First-principles data

Q: What does r²SCAN+rVV10 give for alpha-Sr3(PO4)2 (R-3m)?
A: The formation energy is -3.23 eV/atom.
Experiment gives Sr3(PO4)2 (R-3m) a formation enthalpy of -985.4 kcal/mol (298 K).

Q: What does r²SCAN+rVV10 give for K8Li6Be6GeF30 (P3)?
A: The formation energy is -3.28 eV/atom.

Q: What does DFT (r2SCAN) give for B4HLi3Zr (P-6m2)?
A: The formation energy is -0.50 eV/atom.

Q: What does DFT (r2SCAN) give for LuCoAl5 (P4/mmm)?
A: The formation energy is -0.46 eV/atom.

Q: What does r²SCAN+rVV10 give for Cs2MgGeSe4 (I-42m)?
A: The formation energy is -1.14 eV/atom.

Task: estimate the DFT (r2SCAN) result for AlP2RbZn (Cccm).
Answer: formation energy -0.66 eV/atom

Q: What does DFT (r2SCAN) give for F4LiRh (Cmmm)?
A: The formation energy is -2.26 eV/atom.

Task: estimate the r²SCAN+rVV10 result for IInTe (P3m1).
Answer: formation energy -0.51 eV/atom

Task: estimate the DFT (r2SCAN) result for O6ScY3 (Ia-3).
Answer: formation energy -3.84 eV/atom

Task: estimate the DFT (r2SCAN) result for Cu2TlIn6Bi (P4mm).
Answer: formation energy -0.02 eV/atom

Task: estimate the r²SCAN+rVV10 result for BaS2Se (P-421m).
Answer: formation energy -1.31 eV/atom

Task: estimate the DFT (r2SCAN) result for BaAcTl2 (P4/mmm).
Answer: formation energy -0.51 eV/atom

Task: estimate the DFT (PBE) result for RuSi2Tc (Fm-3m).
Answer: formation energy -0.53 eV/atom

Task: estimate the r²SCAN+rVV10 result for Cl6Pb2Sn (P-62m).
Answer: formation energy -1.35 eV/atom

Q: What does DFT (r2SCAN) give for CaGeO4Zn (I-4)?
A: The formation energy is -2.19 eV/atom.

Task: estimate the DFT (r2SCAN) result for BiCa2NaSn2 (P4/mmm).
Answer: formation energy -0.53 eV/atom